Simulation summary

Compound	Symmetry	Case	Method	Remark	Result
amorphous GaZnO_x (Ga/Zn = 1/5)	-	Ga atom (bonded to 4 O; 2.98 Å from the defect) (the higher in coupling of 2 such) at interstitial H (charge -1; as H on metal; nearest metals Zn at 1.6 Å, Zn at 1.7 Å, Zn at 2.7 Å, Zn at 2.9 Å and Zn at 3.0 Å)	HSE06 on r²SCAN geometries	such values missed their lab check; a learned potential made the glass; usually not the lowest form at this charge; includes a lasting rearrangement of the glass	quadrupole coupling C_Q of ⁷¹Ga 11.9 MHz
tungsten nitride (WN)	Pm-3m	In substituting for W (In_W), chemical potentials bounded by the elemental phases or spontaneous vacancy formation, competing compounds not considered	PBEsol on r²SCAN geometries	not checked against measurements	solution energy (W-rich, In from bulk In) 3.98 eV; solution energy (N-rich, In from bulk In) 2.88 eV